DFT results

orthorhombic barium sulphate (Pnma, #62) / r2SCAN meta-GGA / O rms displacement from equilibrium along a, ⟨u_a²⟩^(1/2), at 298 K 0.130 Å / u_rms(O) along b at 298 K 0.138 Å / root mean square atomic displacement (O, ∥ c, 298 K) 0.131 Å
rhombohedral BiFeMg₂O₆ (R3, #146) / r2SCAN+U / root mean square atomic displacement (Bi, ∥ c, 298 K) 0.057 Å / root-mean-square displacement of bismuth perpendicular to the c axis at 298 K 0.055 Å / root mean square atomic displacement (Mg, ∥ c, 298 K) 0.075 Å / root-mean-square displacement of magnesium perpendicular to the c axis at 298 K 0.070 Å / root mean square atomic displacement (Fe, ∥ c, 298 K) 0.066 Å / root-mean-square displacement of iron perpendicular to the c axis at 298 K 0.063 Å
LiRhS4 (P21/c) / r2SCAN meta-GGA / S rms displacement from equilibrium along a, ⟨u_a²⟩^(1/2), at 298 K 0.075 Å / u_rms(S) along b at 298 K 0.077 Å / root mean square atomic displacement (S, ∥ c, 298 K) 0.075 Å
monoclinic bismuth metaphosphate (P2₁/c, #14) / r2SCAN meta-GGA / O rms displacement from equilibrium along a, ⟨u_a²⟩^(1/2), at 298 K 0.121 Å / u_rms(O) along b at 298 K 0.110 Å / root mean square atomic displacement (O, ∥ c, 298 K) 0.114 Å